DFT results

According to DFT (LDA), NbSiAs (space group P4/nmm) has a density of states within about 0.2 eV of the Fermi level of 0.201 states/eV per atom.

According to DFT-PBEsol, BiLa2 (space group I4/mmm) has a density of states within about 0.2 eV of the Fermi level of 1.408 states/eV per atom, a shear modulus (Hill average) of 30.10 GPa, a Young's modulus (Hill average) of 75.94 GPa, an elastic constant C11 of 81.93 GPa, an elastic constant C12 of 34.77 GPa and an elastic constant C13 of 34.66 GPa.

According to DFT-PBEsol, B2 MgAg (space group Pm-3m) (+1.6% biaxial strain in the (110) plane) has a density of states within about 0.2 eV of the Fermi level of 0.282 states/eV per atom, a mean Fermi velocity of 12.69 10⁵ m/s, a Drude plasma energy (mean over directions) of 8.444 eV, a resistivity times mean free path, ρλ (mean over directions) of 9.230 10⁻¹⁶ Ω m² and a mean in-plane stress, positive in tension of 2.117 GPa.

According to DFT-PBE, Zr2CN (space group P-3m1) has a density of states within about 0.2 eV of the Fermi level of 0.331 states/eV per atom and a mean Fermi velocity of 4.939 10⁵ m/s.